Computed values

* ScUO₄ [I4₁/amd, no. 141]: r2SCAN meta-GGA net moment 0.17 μB/atom
* ErAgP₂Se₆ [P-31c, no. 163]: r²SCAN+rVV10 (remark: 4f moments left out) net moment 0.00 μB/atom
* NiWMoO7 [R3]: r²SCAN+U (remark: the magnetic order is undecided) net moment 0.20 μB/atom
* RbFe₄Ni₃As₂ [R-3m, no. 166]: r2SCAN meta-GGA net moment 1.33 μB/atom